Calculated properties

| formula | case | functional | remark | binding energy relative to the free atom (positive = bound) [eV] |
|---|---|---|---|---|
| single rhodium adatom on a bare RuO2(110) surface | unreacted adsorbed state | RPBE | the same calculation in r2SCAN+rVV10 missed its lab check; the slab's magnetism may be an artefact | 2.52 |
| single Mo adatom on α-cristobalite SiO2(101) with 2.4 OSiMe3 and 2.4 OH per nm² | unreacted adsorbed state | r²SCAN+rVV10 | this method missed its lab check; an atom lies within the surface | 0.44 |
| single Rh atom adsorbed on clean TiN(111) with Ti as the outermost layer | unreacted adsorbed state | RPBE | the same calculation in r2SCAN+rVV10 missed its lab check; the program warned about an electronic state; the slab's magnetism may be an artefact | 5.75 |
| single Au adatom on θ-TaN(0001), with a full layer of NH in the places of the next N | unreacted adsorbed state | r²SCAN+rVV10 | this method missed its lab check; the program warned about an electronic state; the slab's magnetism may be an artefact; an idealized termination | 1.32 |